Compound, Space group, Case, Functional, Remark, Result
GeN8Si4Sn, P1, -2.4% uniaxial deformation along [100], SevenNet-l3i5 (machine-learned potential), -, energy relative to the unstrained structure 7.188 meV atom⁻¹; longitudinal stress in uniaxial tension (+) or compression (−) -8.751 GPa
GeRu4Si3, R3, +2.4% uniaxial deformation along [0001], r2SCAN meta-GGA, -, lattice parameter a 6.650 Å; c 8.492 Å; theoretical density 8.597 g/cm^3; nearest-neighbor distance averaged over all atoms 2.397 Å; shortest Si nearest-neighbour distance 2.383 Å; maximum first-shell bond length around silicon 3.049 Å
KLaHfPbO6, F-43m, -, WC, doubtful: it includes the strain energy of another functional's geometry, E_f -2.5 eV per atom
Al3La3N2O6, Cm, -1.2% uniaxial deformation along [001], PET-OMat-S (machine-learned potential), -, energy relative to the unstrained structure 1.024 meV atom⁻¹; longitudinal stress in uniaxial tension (+) or compression (−) -1.834 GPa